r²SCAN gives LiSiB6 (R-3m, rhombohedral) a volume of 8.7 Å³ per atom.
r²SCAN gives Ra3Ge4Se (I4/mcm) a volume of 34.1 Å³ per atom.
r²SCAN predicts that Ta13O33 (C2/m) has a bulk modulus of 179 GPa.
r²SCAN+rVV10 gives a neutral lead monovacancy (V_{Pb}) in RbPb2BiSe4 (R3m, rhombohedral) a change of the net moment by a vacancy of 0.00 μB.
r²SCAN predicts that TaIrB3 (Cmcm, orthorhombic) has a magnetic moment of 0.00 μB per atom.
QSGW with the vertex gives Ag2Te3O8 (P-1, triclinic) a band gap by QSGW with the vertex of 3.58 eV and a least direct gap by QSGW with the vertex of 3.58 eV.
r²SCAN predicts that the Pt7Al(102) surface (P4/mbm, tetragonal) (remark: on (102), O next to Al, H to Pt) has a barrier to splitting adsorbed H2O in r2SCAN of 0.50 eV, a transition-state energy for splitting H2O in r2SCAN of -0.3 eV and an energy of H2O's fragments side by side in r2SCAN of -0.97 eV.
r²SCAN predicts that the anticotunnite Na2S(100) surface has a surface energy of 0.41 J/m².
r²SCAN+rVV10 predicts that CsSe4S5 (P-1, triclinic) has a formation energy of -0.24 eV per atom.
r²SCAN predicts that CsRh4GeSiAs (P4/nmm, tetragonal) has a shear modulus of 36 GPa and a Young's modulus of 89 GPa.
r²SCAN predicts that SmScAl (I4/mmm) (remark: 4f levels left out) has a calculated band gap of 0.00 eV.
r²SCAN+U+rVV10 predicts that CuMg2O3 (P21/c, monoclinic) has a density of 4.74 g/cm³ and an energy above competing phases of 30 meV/atom.
r²SCAN+rVV10 predicts that SnGeTeS (R3m, rhombohedral) has a magnetic moment of 0.00 μB per atom.
r²SCAN+U+rVV10 predicts that CrWO6 (P-1, triclinic) has a density of 5.93 g/cm³ and an energy above competing phases of 157 meV/atom.
r²SCAN+rVV10 predicts that a copper interstitial defect (Cu_{i}) in Hg5In2Te8 (I-4m2, tetragonal) (remark: may include the filling of a band) has a binding energy of one added Cu atom of -0.69 eV.
HSE predicts that NiGeSi2P4 (I-4, tetragonal) has a magnetic moment of 0.00 μB per atom.
r²SCAN predicts that PtAlSi (P4/nmm) has a bulk modulus of 162 GPa.
r²SCAN gives W2Ru5BeB2 (P4/mbm) a shear modulus of 183 GPa and a Young's modulus of 458 GPa.
derived from HSE06, and from the study of doping limits (r²SCAN, against HSE06's band edges) predicts that Si30BC28N (P3, trigonal) has a span between the two doping limits of 0.01 eV.
r²SCAN predicts that CaWO4 (Pbcn, orthorhombic) has a calculated band gap of 4.49 eV.
HSEsol predicts that Ba14Ag14Sb13N (P3, trigonal) has a formation energy of -0.83 eV per atom.
DFT-LDA gives ScCu4In (F-43m, cubic) a volume of 13.6 Å³ per atom.
r²SCAN+rVV10 predicts that the (331) surface of InN (F-43m) has a surface energy of 2.04 J/m².
r²SCAN+rVV10 predicts that RbCaAs (P4/nmm, tetragonal) has a magnetic moment of 0.00 μB per atom.
HSE predicts that RhSe2 (Pnma) has a calculated band gap of 0.31 eV. Experiment gives it an optical gap of 0.6 eV (IrSe2 structure, polycrystal, n-type).
HSE gives La4Pd2ThTe8 (P2) a calculated least direct gap of 1.47 eV.
BEEF-vdW, on RPBE's structures predicts that the W2Os3Ir3(001) surface (P21/m, monoclinic) (slab: large) has an adsorption energy of N by BEEF-vdW of -1.08 eV, an adsorption energy of O by BEEF-vdW of -0.34 eV and an adsorption energy of N less that of O by BEEF-vdW of -0.74 eV.
r²SCAN+rVV10 predicts that Hg2OCl (P-1, triclinic) has a formation energy of -0.55 eV per atom.
r²SCAN gives NbOsSb (F-43m) a shear modulus of 80 GPa and a Young's modulus of 210 GPa.
r²SCAN+U gives Sr8Mn7VSe8O48 (P312, trigonal) a calculated band gap with spin-orbit coupling of 1.69 eV.
r²SCAN predicts that the Cr2SbO6(100) surface (P42/mnm, tetragonal) has a surface energy of 1.48 J/m².
r²SCAN+rVV10, with faces that a learned potential relaxed and DFT didn't predicts that Ta4AgSe2 (I4/mmm, tetragonal) has a formation energy of a 5 nm particle, from slabs that a learned potential relaxed and DFT didn't of -0.152 eV per atom.